formula  symmetry  case  theory  result
Mg3Sc2Ru  P4/mmm  -  DFT (r2SCAN)  cell parameter a 9.734 Å; c-axis lattice parameter 11.91 Å
Zr2Pd2AlSb  I-42d  (110) surface, 6.6 Å film  DFT (r2SCAN)  calculated energy band gap 0.0 eV